Simulation summary

* methylated a-SiO₂ representing SiOCH, with surface densities of 2.8 nm⁻² for Si-CH₃ and 1.4 nm⁻² for OH, reaction [C4H10O3P]* + Ru(tmm)(CO)3 → [C4H10O3P]Ru(tmm)(CO)2* + CO (Ru(tmm)(CO)3 = tricarbonyl(trimethylenemethane)ruthenium) at a full inhibitor layer of butylphosphonic acid (bound by BuPO3H2 + OH* → PC4H10O3* + H2O; 0.7 per nm²), at a gas pressure of 10 Pa, in a 1.45 nm² simulation cell: transition-state theory on optB88-vdW//r2SCAN+rVV10 (remark: not checked against measurements; an unconfirmed saddle; one patch of a glass that a learned potential made; the slab may have a lower form; with estimated vibrations) log10 of the first-order rate constant for reaction of the adsorbed species, in s⁻¹, at 250 °C -4.8